First-principles data

With PBEsol, we obtain for Ca₂F₆Mg (space group P-31m) a volume of 13.4 Å^3/atom.
With r2SCAN+rVV10, we obtain for BaPdNiSi (space group R3m) a volume of 20.9 Å^3/atom.
With PET-OMat-S (machine-learned potential), we obtain for Cd₂CoNi (space group P4/mmm) a ΔE_f of 0.24 eV atom⁻¹.
With r2SCAN, we obtain for RbRhTe2 (space group R-3m) a ΔE_f of -0.72 eV atom⁻¹.
With r2SCAN, we obtain for Cd2Pb2BiAs3 (space group C2) a volume of 32.1 Å^3/atom.
Calculations on IrRbSe₂ (space group R3m) with PBEsol (remark: doubtful) yield a static ε_r of 12.2.
Calculations on CuO₈PtRu₂ (space group Immm) with r2SCAN (remark: without LO-TO splitting) yield a maximum zone-center phonon frequency (no LO-TO splitting) of 732 cm^-1.
With LDA, we obtain for NO2 (space group P-1) (at 4 GPa) a frequency of the lowest Γ-point optical mode (negative values denote imaginary frequencies) of 129.4 cm^-1.